When monoclinic GaTaAs (001) (C2) (18.0 Å thick film) is calculated with LDA, the work function is 4.31 eV.
When 211 MAX phase AlNb2C (10-10) (10.8 Å thick film) is calculated with PBE, the work function is 4.02 eV.
We ran PBEsol on the (001) surface of ZrNi4As2 (P42/mnm) (9.3 Å film) and found that its work function is 4.57 eV.
We ran PBEsol on tetragonal Zr2N (100) (P4_2/mnm) (13.4 Å thick film) and found that its work function is 3.35 eV.
We ran PBE on L11 CuNi (10-10) (R-3m) (5.8 Å thick film) and found that its work function is 4.71 eV.
We ran PBE on the (10-11) surface of PtNi2 (P-3m1) (8.5 Å film) and found that its work function is 4.68 eV.
When a (0001) slab of Al3La (~9 Å thick) is calculated with LDA (remark: doubtful), the work function is 3.41 eV.
When monoclinic TaZrN2 (010) (C2/m) (7.6 Å thick film) is calculated with LDA, the work function is 3.61 eV.
We ran vdW-DF-C09 on trigonal Ni2Co3Ir (10-10) (P-3m1) (8.8 Å thick film) and found that its work function is 4.72 eV.
When orthorhombic PtTiSi (010) (Pnma) (3.8 Å thick film) is calculated with r²SCAN+SOC, the work function is 4.53 eV.
When monoclinic CdPtHf4 (100) (C2/m) (5.8 Å thick film) is calculated with r²SCAN, the work function is 3.89 eV.
We ran LDA on a (100) slab of SnMg (~11 Å thick, indexed on the ordered crystal's axes, outermost Mg replaced by Ca) and found that its work function is 2.95 eV.
We ran RPBE on pyrite-type Bi2Pt (001) (Pa-3) (10.1 Å thick film) and found that its work function is 3.79 eV.
When hexagonal AlSrSi (11-20) (P-6m2) (4.2 Å thick film) is calculated with PBEsol, the work function is 3.46 eV.
When hexagonal CuAl (11-20) (P-6m2) (8.4 Å thick film) is calculated with PBEsol, the work function is 4.19 eV.
We ran LDA on orthorhombic NiCo2Si6 (100) (Immm) (3.8 Å thick film) and found that its work function is 4.87 eV.